Computed values

Q: What does r2SCAN meta-GGA give for tetragonal AGS (under biaxial strain of +1.6% in the (110) plane) (remark: doubtful: two programs disagree under PBEsol)?
A: The energy relative to the unstrained cell is 3.497 meV/atom.

Q: What does SevenNet-l3i5 (machine-learned potential) give for Ga2NiCo2RhFe2 [P-4m2]?
A: The volume is 12.4 Å³/atom.

Q: What does r2SCAN meta-GGA give for Ga2SrBaCl10 [Imm2]?
A: The hole mass (harmonic mean over directions) is 1.513 m_e.

Task: estimate the GW (G0W0@LDA) result for CHN5O3 [Cc].
Answer: computed smallest direct gap 6.522 eV